Calculated properties

| Compound | Symmetry | Case | Method | Remark | Result |
|---|---|---|---|---|---|
| monoclinic TiNbAl₆ | C2/m | (010) surface, 7.7 Å film | DFT (r2SCAN) | doubtful: it includes the strain energy of another functional's geometry | surface energy 2.1 J/m^2 |
| Li4NiPdAs4 | C2/m | (100) surface, 6.3 Å film | DFT (r2SCAN) | - | WF 3.3 eV |
| monoclinic ReWMoO₉ | P2/m | - | DFT (PBEsol) | doubtful: it includes the strain energy of another functional's geometry | W₂MoO₉–Re₂MoO₉ mixing energy (Cmmm endmembers as reference) -13.03 meV per atom |
| cubic Si₄Ge₃C | P-43m | - | PET-OMat-S (machine-learned potential) | - | G_Hill 50.63 GPa; Young's modulus (Voigt–Reuss–Hill average) 128.1 GPa; SiGe–SiC mixing energy (F-43m endmembers as reference) 251.9 meV per atom; Poisson's ratio (Voigt–Reuss–Hill average) 0.265; empirically estimated Vickers hardness 7.644 GPa; aggregate compressional wave velocity VP 6.416 km/s |
| tetragonal HfTaC₂ | P4/mmm | - | DFT (PBE) | - | density of states within about 0.2 eV of the Fermi energy 0.266 states/eV per atom; average electron speed at the Fermi level 8.058 10⁵ m/s |
| L10-ordered MnGa | - | (110) surface, 3.8 Å film | DFT (PBE) | - | theoretical electronic band gap 0.0 eV |
| Ga2SeS | - | neutral Ga vacancy (next to 1 Ga and 3 S) in a sheet, 36-atom cell, from the pure elements | DFT (LDA) | doubtful: it includes the strain energy of another functional's geometry | ΔEf 2.4 eV |
| Si3Ge2Sn | P3m1 | P substituting for Ge (next to 4 Si), under +1% of biaxial strain in the (0001) plane (on the ordered crystal's own axes), 1 in 8 | MS2 | doubtful: the moment doesn't fit the electron count, so bands are partly filled on this k-mesh | total magnetic moment per cell 0.518 μ_B; largest local magnetic moment (spin contribution) 0.028 μ_B |